DFT results

crystal, system, theory, remark, nuclear quadrupole coupling constant C_Q of ¹⁷O [MHz]
"a-InGaZnO4 (low density, 5.53 g/cc)", "O atom (bonded to 2 In and 2 Ga; 3.64 Å from the defect) at an O vacancy holding one H (charge +1; as H on metal; the missing O was bonded to 1 In and 2 Zn; nearest metals Zn at 1.5 Å, Zn at 1.6 Å, In at 2.5 Å, Ga at 2.9 Å and Zn at 3.4 Å)", LAK on r2SCAN geometries, such values missed their lab check; a learned potential made the glass, 1.49